First-principles data

reaction Ru(PhEt)(chd)* → Ru(PhEt)* + chd* on Ru(10-15) precovered with 5.9 O per nm², 1.69 nm² cell, PhEt: ethylbenzene, chd: 1,3-cyclohexadiene; harmonic transition-state theory on RPBE//rev-vdW-DF2 (remark: the barrier may be far too high, as the path may not begin at the reactant's lowest pose; the layer rearranges into a higher form than its reference, and a lower one may exist; the search may have missed a lower arrangement of the layer; only an estimate, as no saddle converged; may be too fast, as any rise to the separated fragments isn't counted); common logarithm of the reaction probability per surface collision from the gas phase at 300 °C, layer blocking not included -8.5
reaction Rh(Me-amd)(CO)2* → Rh(Me-amd)(CO)* + CO* on Rh(111) precovered with 23.5 B per nm², 1.57 nm² cell, Me-amd: N,N'-dimethylacetamidinate; harmonic transition-state theory on rev-vdW-DF2 (remark: this method missed its lab check on clean surfaces' barriers; the layer has a lower arrangement that the search missed; the surface itself rearranges; the search may have missed a lower arrangement of the layer; may be too fast, as any rise to the separated fragments isn't counted); log10 of the reactive uptake coefficient per gas-surface collision at T = 300 °C 0.0
Ir(acac)3* -> Ir(CH3C(O)CC(CH3)O)(acac)2* + H* on Ir(211), O precoverage 5.5 per nm², 1.82 nm² cell, acac: acetylacetonate; harmonic transition-state theory on rev-vdW-DF2 (remark: this method missed its lab check on clean surfaces' barriers; the layer rearranges into a higher form than its reference, and a lower one may exist; the search may have missed a lower arrangement of the layer; any barrier to entering the layer is left out; may be too fast, as any rise to the separated fragments isn't counted); common logarithm of the reaction probability per surface collision from the gas phase at 300 °C, layer blocking not included -0.1
dissociation of adsorbed Mo(CH2CHCHCH2)3 into adsorbed Mo(CH2CHCHCH2)2(CH2CHCCH2) and H on CO-precovered Mo(110) (9.1 CO per nm²), slab cell with a surface area of 1.75 nm²; harmonic transition-state theory on RPBE//rev-vdW-DF2 (remark: any barrier to entering the layer is left out; may be too fast, as any rise to the separated fragments isn't counted); common logarithm of the reaction probability per surface collision from the gas phase at 300 °C, layer blocking not included -34.7